First-principles data

WSeTe (space group R3m, no. 160), free-standing 2D crystal, number of layers: 1 by PBE0@PBE (remark: doubtful) -> ionization potential 5.85 eV
Pt3Pd3GeSi2 (space group P31m, no. 157) by optB88-vdW -> D(E) averaged from about 0.4 eV below to about 0.4 eV above E_F 0.213 states/eV per atom
rutile HfO2 (space group P42/mnm), (100) surface, 9.6 Å film by GGA-PBE (remark: doubtful: it includes the strain energy of another functional's geometry) -> surface energy γ 1.26 J/m^2
InGa2N3 (space group P6_3mc, no. 186), Sn_Ga center (site 2 of 2), substitution level 1/12 by GGA-PBEsol -> substitutional energy 1.92 eV
InAlSe3 (space group R3c, no. 161), (11-20)-oriented surface, 6.6 Å thick layer by PW91 (remark: doubtful: it includes the strain energy of another functional's geometry) -> surface energy γ 0.29 J/m^2
MoCrSi2 (space group P21) by PET-OMat-S (machine-learned potential) (remark: without LO-TO splitting) -> ω_max(Γ) 443 cm⁻¹
SnPb3O4 (space group I4mm, no. 107), free-standing 2D crystal, 2L by rev-vdW-DF2 (remark: doubtful) -> ionization potential 3.74 eV
Li4H3O3Br (space group P2_1/m, no. 11) by HSE06@PBE -> theoretical bandgap energy 6.14 eV
Sn2TiSiO8 (space group Immm, no. 71) by MS2 -> hole conductivity effective mass (directional harmonic mean) 1.591 m₀
ordered Ba0.5Sr0.5F2 (space group R-3m, no. 166), K_Ba center, substitution level 1/4 by GGA-PBE (remark: doubtful) -> total spin moment m_s of the cell 1 μB
indium(I) iodide (space group Cmcm, no. 63), (010)-oriented surface, 12.4 Å thick layer by GGA-PBEsol -> ionization potential 4.55 eV
Hf4CN3 (space group Pm-3m, no. 221), V_Hf^× center (next to 6 N), 32-atom supercell, elemental reference states by GGA-PBEsol -> formation enthalpy 3.12 eV
Ag2In5 (space group C2/m) by GGA-PBEsol -> volume per atom 22.2 Å^3/atom
ZrGeTe4 (space group Cmc2_1, no. 36), (110)-oriented surface, 11.5 Å thick layer by GGA-PBE -> mean nearest-neighbor separation 2.751 angstrom, slab thickness between the outermost nuclei 11.46 angstrom, minimum nearest-neighbour distance 2.588 angstrom
Ga3SeS2 (space group C2/m), sheet, 2 layers by PBE+D3(BJ) -> electron affinity χ 3.99 eV
ordered In0.5Al0.5Sb (space group P3m1, no. 156), (11-20)-oriented surface, 4.5 Å thick layer by GGA-PBEsol -> theoretical bandgap energy 1.42 eV
ordered Mg0.8Zn0.2O (space group C2/m, no. 12) by GGA-PBEsol -> m_e* 0.32 m₀
TiPt3, (111) surface slab, ~9 Å thick, outermost Pt replaced by Pd by vdW-DF-cx -> D(E) averaged from about 0.2 eV below to about 0.2 eV above E_F 0.648 states/eV per atom
TiAu4 (space group I4/m, no. 87), Ta_Ti center, Ta doping level: 16.7% by LDA (remark: doubtful) -> D(E) averaged from about 0.4 eV below to about 0.4 eV above E_F 0.531 states/eV per atom
TiTaGe2 (space group Amm2, no. 38), (010)-oriented surface, 7.5 Å thick layer by LDA -> E_vac − E_F 4.00 eV
alpha-Al2O3 (space group R-3c), (10-11) surface, 6.0 Å film by SevenNet-l3i5 (machine-learned potential) -> surface energy γ 1.12 J/m^2; vs lab value: Al2O3 (R-3c): mean surface energy = 1 J/m² (from equilibrium with liquid nickel, sessile drop)
tetragonal rutile vanadium dioxide, (100)-oriented surface, 4.5 Å thick layer by GGA-PBEsol -> D(E) averaged from about 0.2 eV below to about 0.2 eV above E_F 0.391 states/eV per atom, near-E_F spin polarization 97.08 %, largest atomic spin magnetic moment 0.757 μB
InAlP2, (11-20) film, about 8 Å thick ({110} on the underlying cubic axes), with N for the outermost P by HSE03 -> theoretical bandgap energy 1.38 eV
W2SSe2Te (space group Cm, no. 8), free-standing 2D crystal, 2L by LDA (remark: doubtful) -> hole conductivity effective mass (directional harmonic mean) 1.882 m₀